[BEEF-vdW on rev-vdW-DF2 geometries] bare Cu(111), ordered monolayer of the thiol C8H18S (R-SH → RS* + ½ H2, R = octyl), 4.55 molecules per nm², 1 per cell (remark: not checked against measurements; without the metal adatoms that real thiolates bind): energy change per molecule on reaction of the gas with the uncoated surface (negative if energy is released) = -1.22 eV
[BEEF-vdW on rev-vdW-DF2 geometries] clean monoclinic HfO₂(1̄11), ordered monolayer of the carboxylic acid C3H6O2 (R-COOH → RCOO* + H*, R = ethyl, H* on a surface anion), packing density 2.29 molecules/nm², 1 per supercell (remark: not checked against measurements): energy change per molecule on reaction of the gas with the uncoated surface (negative if energy is released) = -2.25 eV